Computed values

## NiAl in Pm-3m, unsupported 0.74-nm-thick nanosheet with (111) faces, made, 9 atomic layers, both faces Al-terminated, with 7.1 O atoms/nm² adsorbed in an ordered layer on the top face
DFT (r2SCAN) results
adsorbate height h_O measured from the film's topmost atom: 0.35 Å
closest contact distance from adsorbed oxygen to any aluminum atom: 1.88 Å
closest contact distance from adsorbed oxygen to any nickel atom: 1.99 Å

## an extra Na atom in amorphous SiO2 of low density, charge 0, mean over cells
DFT (r2SCAN) results
remark: the glass is a bond-switching model; charge or spin leaves the guest in some cells
Bader charge of sodium (Na) at the beginning of the diffusion hop: 0.72 e
net spin moment at the start of migration: 1 μ_B
nearest-neighbour distance of Na in the initial state of migration: 2.45 Å
E<sub>strain</sub>(IS) of the amorphous host, migration: 1.35 eV